Calculated properties

When thallium hexafluorogermanate (space group Fm-3m) is calculated with r2SCAN+rVV10, the formation enthalpy is -2.48 eV/atom.

We ran r2SCAN meta-GGA on YCrO2S (space group Imma) and found that its formation enthalpy is -2.53 eV/atom.

When cesium dicyanamide (space group C2) is calculated with r2SCAN+rVV10, the formation enthalpy is -0.26 eV/atom.

We ran r2SCAN+rVV10 on NiV2Br6 (space group R-3) and found that its formation enthalpy is -1.09 eV/atom.

When ZnIrF6 (space group R-3) is calculated with r2SCAN meta-GGA, the formation enthalpy is -2.01 eV/atom.

When ThP2S6 (space group P42/m) is calculated with r2SCAN+rVV10, the formation enthalpy is -0.99 eV/atom.

We ran GGA-PBE on BaCr2P2 (space group I4/mmm) and found that its formation enthalpy is -0.69 eV/atom.

When Pt2Te3 (space group R-3m) (spin polarisation off) is calculated with optB86b-vdW, the formation enthalpy is -0.26 eV/atom.